Calculated properties

Q: What does r2SCAN give for Y₂Ca₃Si₃O₁₂ (space group Pnma) (species: O2)?
A: The reaction energy for O₂ evolution is 9.81 eV per molecule and the first-step weight loss due to O₂ release is 2.8 %.

Task: estimate the r2SCAN result for RuGaSr₂O₆ (space group C2/m) (species: O2).
Answer: reaction energy for O₂ evolution 3.63 eV per molecule and first-step weight loss due to O₂ release 1.8 %

Q: What does r2SCAN give for double perovskite IrLa₂NaO₆?
A: The reaction energy for O₂ evolution is 3.40 eV per molecule and the first-step weight loss due to O₂ release is 4.5 %.

Q: What does r2SCAN give for Ru₂Ba₃O₉ (space group R-3m) (remark: the crystal is unstable)?
A: The reaction energy for O₂ evolution is 0.44 eV per molecule.

Task: estimate the HSE06 result for cubic barium tin oxide.
Answer: reaction energy for O₂ evolution 5.66 eV per molecule and first-step weight loss due to O₂ release 2.6 %

Task: estimate the HSE06 result for WSn₃O₆ (space group R-3) (remark: the crystal is unstable).
Answer: reaction energy for O₂ evolution 3.65 eV per molecule

Task: estimate the r2SCAN result for SnScO₂ (space group R-3m) (remark: the crystal is unstable).
Answer: reaction energy for O₂ evolution 3.62 eV per molecule

Q: What does r2SCAN give for Pt₂NiZnO₆ (space group Cmmm) (species: O2)?
A: The reaction energy for O₂ evolution is 1.32 eV per molecule and the first-step weight loss due to O₂ release is 1.7 %.

Q: What does r²SCAN+U give for Ti₂MnMgO₆ (space group R3) (remark: the crystal is unstable)?
A: The reaction energy for O₂ evolution is 8.37 eV per molecule.

Q: What does r2SCAN give for IrFeO₄ (space group I4₁md) (remark: the crystal is unstable)?
A: The reaction energy for O₂ evolution is -0.30 eV per molecule.

Task: estimate the r2SCAN result for HgLiAsO₄ (space group I-4) (remark: the crystal is unstable).
Answer: reaction energy for O₂ evolution 0.39 eV per molecule